- AlVW (P3m1): LDA electronic density of states near the Fermi level (within about 0.2 eV) 0.468 states/eV per atom, mean magnitude of the group velocity on the Fermi surface 3.569 10⁵ m/s
- orthorhombic GaSc4As5 (Imm2, #44), at the lattice parameters of In4GaAs5: PBEsol lowest zone-centre optic mode frequency (negative when imaginary) 30.89 cm-1
- geikielite (TiMgO3) (R-3, #148), +3% biaxial strain parallel to (11-20), zero out-of-plane strain: PET-OMat-S+D3(BJ) (machine-learned potential) strain energy per atom 20.25 meV/atom, average of the two in-plane principal stresses (tension taken as positive) 9.796 GPa
- 1T-VSe2 (P-3m1): r2SCAN+D3(BJ) (remark: doubtful: the cell's symmetry or starting geometry may have kept it from a lower structure; without LO-TO splitting) top zone-centre optical mode 317 cm-1
- monoclinic WTi3SSe7 (Pm, #6): r2SCAN+rVV10 theoretical density 5.854 g/cm^3, average nearest-neighbor distance 2.514 angstrom, lattice parameter along the a axis 5.943 angstrom, lattice parameter b 3.400 angstrom, c lattice constant 12.81 angstrom, β angle of the conventional unit cell 90.08 °
- tetragonal RhPtMo2 (P4/mmm, #123): BEEF-vdW ΔHf -0.22 eV atom⁻¹
- BaNi2Ga2 (C2/m): MACE-MPA-0 (machine-learned potential) ΔHf -0.35 eV atom⁻¹
- rhombohedral InKC2O6 (R-3, #148): SevenNet-0 (machine-learned potential) average volume per atom 13.9 Å^3/atom